[transition-state theory on rev-vdW-DF2//r2SCAN+rVV10 (no better than guessing on published processes)] Co(0001), with a full layer of H in fcc hollows versus amorphous SiO2 with 4.1 OH per nm², initial uptake of HfCl4 with no inhibitor, p_precursor = 10 Pa (remark: this method missed its lab check on sticking probabilities; first steps on ideal surfaces, not a film's selectivity; one patch of a glass that a learned potential made; the limits are for a further step that takes 1 s or no time; the slab has a lower form; this approach missed its lab check on selectivity; uptake on H-covered Co may be too high): lower limit of log10 of the uptake rate on H-covered Co over that on SiO2 (150 °C) = -23.6, lower limit of log10 of the uptake rate on H-covered Co over that on SiO2 (250 °C) = -21.9, lower limit of log10 of the uptake rate on H-covered Co over that on SiO2 (350 °C) = -20.4, upper limit of log10 of the uptake rate on H-covered Co over that on SiO2 (150 °C) = -11.5, upper limit of log10 of the uptake rate on H-covered Co over that on SiO2 (250 °C) = -9.8, upper limit of log10 of the uptake rate on H-covered Co over that on SiO2 (350 °C) = -8.3